Simulation summary

Crystal	Space group	Method	Result	expt.
MnPd7P2	I4/mmm, #139	r2SCAN + spin-orbit coupling	anisotropy constant K -0.12 MJ/m³; magneto-crystalline anisotropy energy E_MCA -0.12 meV per magnetic atom	-
full-Heusler Ru2CrSi	-	r2SCAN + spin-orbit coupling	anisotropy constant K 0.049 MJ/m³; magneto-crystalline anisotropy energy E_MCA 0.015 meV per magnetic atom	-
CoNi2Ir	P2/m	r2SCAN + spin-orbit coupling	anisotropy constant K 2.45 MJ/m³; magneto-crystalline anisotropy energy E_MCA 0.24 meV per magnetic atom; anisotropy field Ba 6.4 T; magnetic hardness parameter κ 1.83; theoretical (BH)_max 182 kJ/m³	-
Cr2Rh5Ge	Pbam, #55	r2SCAN + spin-orbit coupling	anisotropy constant K 0.10 MJ/m³; magneto-crystalline anisotropy energy E_MCA 0.035 meV per magnetic atom; anisotropy field Ba 0.57 T; magnetic hardness parameter κ 0.78	-
KGdTe2	R-3m, #166	r2SCAN + spin-orbit coupling	anisotropy constant K 0.25 MJ/m³; magneto-crystalline anisotropy energy E_MCA 0.22 meV per magnetic atom	-
NaGdHgF6	P3, #143	r2SCAN + spin-orbit coupling	anisotropy constant K 0.17 MJ/m³; magneto-crystalline anisotropy energy E_MCA 0.12 meV per magnetic atom	-
Fe2Ni8Ge	C2/m, #12	r2SCAN + spin-orbit coupling	anisotropy constant K 0.11 MJ/m³; magneto-crystalline anisotropy energy E_MCA 0.0083 meV per magnetic atom; anisotropy field Ba 0.28 T; magnetic hardness parameter κ 0.37; theoretical (BH)_max 161 kJ/m³	-
V3CoNi2	P4/mmm, #123	r2SCAN + spin-orbit coupling	anisotropy constant K 0.15 MJ/m³; magneto-crystalline anisotropy energy E_MCA 0.065 meV per magnetic atom	-
Y2MgFeC	P4/mmm, #123	r2SCAN + spin-orbit coupling	anisotropy constant K 0.045 MJ/m³; magneto-crystalline anisotropy energy E_MCA 0.027 meV per magnetic atom	-
V2MnCo9	P4/mmm	r2SCAN + spin-orbit coupling	anisotropy constant K -0.50 MJ/m³; magneto-crystalline anisotropy energy E_MCA -0.035 meV per magnetic atom	-
Ni5Pt2Cu2	C2/m	r2SCAN + spin-orbit coupling	anisotropy constant K 0.66 MJ/m³; magneto-crystalline anisotropy energy E_MCA 0.089 meV per magnetic atom; anisotropy field Ba 3.5 T; magnetic hardness parameter κ 1.94; theoretical (BH)_max 44 kJ/m³	-
CoNi5Pt6	Cmmm, #65	r2SCAN + spin-orbit coupling	anisotropy constant K 0.30 MJ/m³; magneto-crystalline anisotropy energy E_MCA 0.050 meV per magnetic atom	-
Ca2Mn3CuGe4	P-4m2, #115	r2SCAN + spin-orbit coupling	anisotropy constant K 0.15 MJ/m³; magneto-crystalline anisotropy energy E_MCA 0.057 meV per magnetic atom; anisotropy field Ba 1.5 T	-
HfVTe4	P2/m, #10	r2SCAN + spin-orbit coupling	anisotropy constant K 0.12 MJ/m³; magneto-crystalline anisotropy energy E_MCA 0.13 meV per magnetic atom	-
Co4NiRh2Pt2	C2/m, #12	r2SCAN + spin-orbit coupling	anisotropy constant K 0.63 MJ/m³; magneto-crystalline anisotropy energy E_MCA 0.090 meV per magnetic atom; anisotropy field Ba 1.3 T; magnetic hardness parameter κ 0.75	-
Ni2PtAu	P4/nmm, #129	r2SCAN + spin-orbit coupling	anisotropy constant K 0.68 MJ/m³; magneto-crystalline anisotropy energy E_MCA 0.12 meV per magnetic atom; anisotropy field Ba 4.2 T; magnetic hardness parameter κ 2.25; theoretical (BH)_max 34 kJ/m³	-
Fe3NiPt4	Pmma, #51	r2SCAN + spin-orbit coupling	anisotropy constant K 1.12 MJ/m³; magneto-crystalline anisotropy energy E_MCA 0.19 meV per magnetic atom; anisotropy field Ba 2.2 T; magnetic hardness parameter κ 0.93; theoretical (BH)_max 322 kJ/m³	-
FeNiGa2	P4/mmm, #123	r2SCAN + spin-orbit coupling	anisotropy constant K -0.59 MJ/m³; magneto-crystalline anisotropy energy E_MCA -0.18 meV per magnetic atom	-
FePt	Pmma, #51	r2SCAN + spin-orbit coupling	anisotropy constant K 3.95 MJ/m³; magneto-crystalline anisotropy energy E_MCA 0.69 meV per magnetic atom; anisotropy field Ba 6.6 T; magnetic hardness parameter κ 1.48; theoretical (BH)_max 454 kJ/m³	FePt (P4/mmm): magnetic anisotropy constant 6.6 MJ/m³ (298 K)
VCr14Fe	Cmmm	r2SCAN + spin-orbit coupling	anisotropy constant K 0.032 MJ/m³; magneto-crystalline anisotropy energy E_MCA 0.0025 meV per magnetic atom	-
MnNi9Cu2	P4/mmm, #123	r2SCAN + spin-orbit coupling	anisotropy constant K -0.032 MJ/m³; magneto-crystalline anisotropy energy E_MCA -0.0026 meV per magnetic atom	-
CuCrZrSe4	Imma, #74	r2SCAN + spin-orbit coupling	anisotropy constant K 0.011 MJ/m³; magneto-crystalline anisotropy energy E_MCA 0.010 meV per magnetic atom	-
Y2MnIr3	P63/mmc	r2SCAN + spin-orbit coupling	anisotropy constant K 0.65 MJ/m³; magneto-crystalline anisotropy energy E_MCA 0.44 meV per magnetic atom	-
TiVZn4	P4/mmm	r2SCAN + spin-orbit coupling	anisotropy constant K 0.024 MJ/m³; magneto-crystalline anisotropy energy E_MCA 0.0064 meV per magnetic atom	-